Calculated properties

When substitutional Ti on the Al site (TiAl) in wurtzite aluminum nitride in P6<sub>3</sub>mc, #186 (charge 0, spin 1/2, about Cs symmetry, nucleus: N with 3 Al at 1.87 to 1.90 Å and 1 Ti at 1.96 Å, 1.96 Å from the atom with the most spin) is calculated with r2SCAN on HSE06 geometries (remark: in a test radical the isotropic part was over 25% off the all-electron value), the a<sub>iso</sub>(¹⁴N) is -2.73 MHz and the ¹⁴N anisotropic hyperfine constant b (A∥ = a + 2b) is -0.35 MHz.